When TiNbO4 in P-1 is calculated with r²SCAN+U, the distance to the next valence band of its spin is 0.03 eV.